Calculated properties

[HSE] LiSi2P3 (Imm2): energy of formation = -0.4 eV/atom
[GGA-PBEsol] YMoO3 (yttrium molybdenum oxide) (Pnma), +2.4% uniaxial strain along [001] (remark: not the ground state; doubtful): energy relative to the unstrained cell = 3.696 meV/atom, uniaxial stress, positive in tension = 4.313 GPa